DFT results

* the gas-phase dissociation Ti(C5Me5)H3 → TiH3 + C5Me5: PBE0-D3(BJ)//ωB97X-D3(BJ) (remark: not checked against measurements) bond dissociation energy (BDE) at 0 K 3.83 eV
* MnCl₂ (101̄4), reaction Mn* + Cl* + HCOOH(g) → Mn(HCOO)* + HCl(g) at a top Mn atom (originally bonded to 5 Cl), in-plane supercell area: 1.58 nm2: HSE06-D3(BJ)//r2SCAN+rVV10 (remark: not checked against measurements) ΔE_uptake of the ligand 0.25 eV